Computed values

Formula, Symmetry, System, Theory, Result
Ni7O8, Fm-3m, "gap: G0W0, wavelength: 589, thickness: 500", r2SCAN with independent particles and G0W0's gap, abs. coeff. (589 nm) 1.67 per μm; maximum theoretical power conversion efficiency (PCE) of a solar absorber layer 500 nm thick 20.7 %; high-frequency dielectric constant ε∞ in the independent-particle approximation 6.83
La3ZnTiS7, P6_3, "gap: HSE06, wavelength: 589, thickness: 30", r2SCAN with independent particles and HSE06's gap, abs. coeff. (589 nm) 4.23 per μm; maximum theoretical power conversion efficiency (PCE) of a solar absorber layer 30 nm thick 7.2 %; high-frequency dielectric constant ε∞ in the independent-particle approximation 6.49
technetium triiodide, Pmmn, "gap: HSE06, wavelength: 589, thickness: 30", r2SCAN+rVV10 with independent particles and HSE06's gap, abs. coeff. (589 nm) 10.80 per μm; maximum theoretical power conversion efficiency (PCE) of a solar absorber layer 30 nm thick 17.5 %; high-frequency dielectric constant ε∞ in the independent-particle approximation 8.17
LiLuMg18Se16S4, P3m1, "gap: G0W0, wavelength: 589, thickness: 500", r2SCAN with independent particles and G0W0's gap, abs. coeff. (589 nm) 0.00 per μm; maximum theoretical power conversion efficiency (PCE) of a solar absorber layer 500 nm thick 3.6 %; high-frequency dielectric constant ε∞ in the independent-particle approximation 5.14